With DFT (PBEsol), we obtain for Ca2In4O7N (space group Cm, #8) (closely spaced impurity pair) an E(pair) − E(isolated defects) of -1.565 eV.
With DFT (PBEsol), we obtain for the (101) surface of RuRh4Al5 (space group P4/mmm) (8.7 Å film) a DOS near E_F (about ±0.2 eV) of 0.501 states/eV per atom.
Calculations on La6HfSc2 (space group Immm, #71) with DFT (r2SCAN) yield a cell volume per atom of 32.0 Å³ per atom.
With PBEsol+DMFT, we obtain for RuIrCuAl (space group P4mm) a largest long-lived d-shell local moment in the paramagnetic state of 0.172 Bohr magnetons, a largest instantaneous d-electron local moment of 1.504 Bohr magnetons and a quasiparticle mass enhancement of 1.098.
Calculations on Al_In (site 3 of 3) in Sc3In3Ga2N8 (space group Pm, #6) (on 1 of 6 sublattice sites) with r2SCAN+SOC yield a calculated largest gap near E_F of 1.860 eV and a calculated occupied-unoccupied gap of 1.860 eV.
With DFT (PBEsol), we obtain for Pt_B in wurtzite boron phosphide (on 1 of 36 sublattice sites) (remark: doubtful) an energy of substitution of 3.04 eV.
Calculations on a 2D form of HfZr2NbS8 (space group C2/m, #12) (2 layers thick) with r2SCAN+D3(BJ) yield an average nearest-neighbour interatomic distance of 2.516 Å, a z_max − z_min of the atomic positions of 8.821 Å and an avg. interlayer spacing of 5.868 Å.
Measurements on LiTaO3 (R3c) find a band gap of 4.7 eV. With hybrid DFT (HSE06), we obtain for LiNbO3-type lithium tantalate a calculated largest gap near E_F of 5.296 eV and a calculated occupied-unoccupied gap of 5.296 eV.